Simulation summary

Calculations on the vapor-phase reaction of allyl(cyclopentadienyl)nickel with AlH(CH₃)₂ yielding cyclopentadienylnickel hydride and Al(CH₂CHCH₂)(CH₃)₂ with collision-limit rate theory on ωB97M-V//ωB97X-D3(BJ) (remark: not checked against measurements; no saddle was found, and the real rate may be far lower; needs a change of spin, so may be far slower) yield a log10 of an upper bound on the reaction probability per collision (100 °C, triplet path, high-pressure limit) of -8.8, a log10 of an upper bound on the reaction probability per collision (200 °C, triplet path, high-pressure limit) of -6.5, a log10 of an upper bound on the reaction probability per collision (300 °C, triplet path, high-pressure limit) of -5.0 and a log10 of an upper bound on the reaction probability per collision (400 °C, triplet path, high-pressure limit) of -4.0.